Calculated properties

Q: What does r²SCAN give for Pd3HfSe5 in R3?
A: The E_form is -0.4 eV atom⁻¹.

Q: What does r²SCAN give for Ni2CuPb in I4/mmm?
A: The density of electronic states g(E) within roughly 0.2 eV on either side of the Fermi level is 0.581 states/eV per atom and the mean Fermi speed is 5.060 10⁵ m/s.